First-principles data

crystal, symmetry, system, method, shear modulus G [GPa], Young's modulus of elasticity [GPa]
rhombohedral TiVFe4Si2, "R-3m, rhombohedral", NSP calculation, r2SCAN meta-GGA, 113, 296